PET-OMat-S (machine-learned potential) predicts that CaLaAgS3 (P21/m) has an energy of formation of -1.6 eV per atom.
PET-OMAD-S (machine-learned potential) gives BeAu2SiSe4 (I-42m) an energy of formation of -0.2 eV per atom.
HSE predicts that LaGaSe2 (P21) (remark: without LO-TO splitting) has a top optical phonon of 230 cm⁻¹.
HSE gives Ru2Co2Ni (P2/m) a net moment of 1.3 μB per atom.
MS2 predicts that Ta3Mo4 (R3m) has an energy of formation of -0.1 eV per atom.
DD-r2SCANH gives LiSc2NbO6 (R3) a calculated smallest direct gap of 6.424 eV.
HSE gives β-magnesium silver antimonide (+1.5% biaxial strain in the (100) plane) a density of states within about 0.2 eV of the Fermi level of 0.111 states/eV per atom, an energy relative to the unstrained cell of 3.542 meV/atom and a mean in-plane stress, positive in tension of 1.668 GPa.
GGA-PBEsol gives SrAgSi (P63/mmc) (remark: without LO-TO splitting) a top optical phonon of 289 cm⁻¹.